First-principles data

Calculations on MgTlO6Cl [P312] with HSE (remark: doubtful) yield a calculated smallest valence-to-conduction band gap at the same k-point of 1.448 eV.